First-principles data

At the DFT (PBE) level, cubic titanium hydride shows a magnetic moment of 0.00 Bohr magnetons per atom.